Calculated properties

Q: What does r2SCAN+rVV10 give for Ccce AuSn4(010) on Cmcm NbB(010)?
A: The ideal work of separation is 2.88 J/m^2, the d_min (film–substrate) is 2.78 Å and the work function difference (film minus the substrate) is 0.18 eV.

Task: estimate the r2SCAN+rVV10 result for Fm-3m Ir2P(100) on C2/m Gd3BiO3(100).
Answer: d_min (film–substrate) 2.09 Å and interface dipole 2.18 eV

Task: estimate the r2SCAN+rVV10 with HSE06 band edges result for Ag(111) on B2O3(01−11) (trigonal boria structure).
Answer: ΦBn 2.99 eV

Task: estimate the r2SCAN result for 6H-SiC(0001̄) contacted by NbPd₃.
Answer: energy per unit interface area 1.38 J/m^2